Computed values

When the CH(a) + O(a) → OH(a) + C(a) step at the rhodium (100) surface is calculated with rev-vdW-DF2, the carbon-hydrogen distance in the activated complex (bond being broken) is 1.28 angstrom, the H···O distance in the TS geometry (bond making) is 1.32 angstrom, the transition-state imaginary-mode wavenumber with immobile slab atoms, sign dropped is 1335 cm^-1, the net charge on the adsorbate at the saddle point (Bader partitioning) is -0.80 e and the ZPE correction to E_a,fwd is -0.07 eV.
We ran rev-vdW-DF2 on the reaction cyclo[C(CH3)CH2CH2CHCH]* → MeCpH* + H* on Al-terminated D023-ZrAl3(110) (MeCpH: 1-methylcyclopentadiene) and found that its carbon-hydrogen distance in the activated complex (bond being broken) is 1.63 angstrom, its transition-state imaginary-mode wavenumber with immobile slab atoms, sign dropped is 834 cm^-1, its net charge on the adsorbate at the saddle point (Bader partitioning) is -0.94 e and its ZPE correction to E_a,fwd is -0.20 eV.
We ran rev-vdW-DF2 on the reaction Ru(EtCp)(dmpd)* → Ru(cyclo[C(CHCH3)CHCHCHCH])(dmpd)* + H* on Ru(0001) precovered with 7.5 CO per nm² (1.59 nm² cell, dmpd: 2,4-dimethylpentadienyl) and found that its carbon-hydrogen distance in the activated complex (bond being broken) is 1.51 angstrom, its transition-state imaginary-mode wavenumber with immobile slab atoms, sign dropped is 876 cm^-1, its net charge on the adsorbate at the saddle point (Bader partitioning) is 0.35 e and its ZPE correction to E_a,fwd is -0.14 eV.
When *CH2C(O)CCHC → *CHC(O)CCHC + *H over Ir(100) is calculated with rev-vdW-DF2, the carbon-hydrogen distance in the activated complex (bond being broken) is 1.45 angstrom, the transition-state imaginary-mode wavenumber with immobile slab atoms, sign dropped is 637 cm^-1, the net charge on the adsorbate at the saddle point (Bader partitioning) is -0.67 e and the ZPE correction to E_a,fwd is -0.14 eV.
When the reaction CH3CHCH2* → CH3CHCH* + H* on Si-terminated CoSi2(111) precovered with 16.1 Si per nm² (1.12 nm² cell) is calculated with rev-vdW-DF2 (remark: the barrier may be too high, as the path starts above the reactants' lowest state), the carbon-hydrogen distance in the activated complex (bond being broken) is 1.41 angstrom, the transition-state imaginary-mode wavenumber with immobile slab atoms, sign dropped is 994 cm^-1, the net charge on the adsorbate at the saddle point (Bader partitioning) is -0.50 e and the ZPE correction to E_a,fwd is -0.21 eV.